First-principles data

ωB97X-D3(BJ) run on gaseous GeCl3(NHtBu), name: (tert-butylamino)trichlorogermane finished: largest Cl-Ge-N angle = 116 degrees
ωB97X-D3(BJ) run on gaseous GeCl3(NC4H8)⁻, doublet, anion of: trichloro(pyrrolidino)germane finished: largest Cl-Ge-N angle = 102 degrees